Calculated properties

We ran a test of r²SCAN+U's magnetic order (no splitting calculated) on 12R-Ba4CeMn3O12 and found that its HSE06-calculated average altermagnetic (AM) splitting of opposite-spin bands is 0.000 eV.

We ran r²SCAN+D3 on LaSb3F12 [P1] and found that its calculated lowest direct bandgap is 5.25 eV.

We ran r²SCAN+rVV10 on Ba2Bi2O2Se3 [C2/m] and found that its modulus of elasticity in shear is 25 GPa and its Young's modulus is 63 GPa.

When NaMgAs [Pnma] is calculated with HSEsol, the formation energy from the elements is -0.73 eV per atom.

We ran hybrid DFT (HSE06) on Cd1 O4 S1 [I4_1/a, no. 88] and found that its calculated bandgap is 4.86 eV.

We ran HSEsol on CaTe [F-43m] and found that its calculated lowest direct bandgap is 3.85 eV and its crystallographic density D_x is 3.21 g/cm^3. When CaTe (B1, Fm-3m) is measured, the density is 4.33 g/cm³.

When Cs2 Gd1 Te4 Tl1 [I-42m, no. 121] is calculated with r²SCAN+rVV10 (remark: the magnetic order is undecided), the magnetization M is 0.88 μB/atom.

We ran r²SCAN+U on La2MnO4 [Cmce] and found that its crystallographic density D_x is 6.40 g/cm^3.

We ran DFT (r2SCAN) on As4 Mn5 Na2 [R-3m, no. 166] (remark: the magnetic order is undecided) and found that its magnetization M is 0.45 μB/atom.

When strontium hexaferrite (SrFe12O19) is calculated with r²SCAN+U, the modulus of elasticity in shear is 75 GPa and the Young's modulus is 198 GPa. When it is measured, the Young's modulus is 180 GPa (ceramic, 296 K).

When Ba3 Fe2 Ni1 O9 [P6_3/mmc, no. 194] is calculated with DFT (r2SCAN), the formation energy from the elements is -2.15 eV per atom.

When Au1 Cl3 K1 [C2/m, no. 12] is calculated with r²SCAN+rVV10, the volume is 27.2 Å³/atom.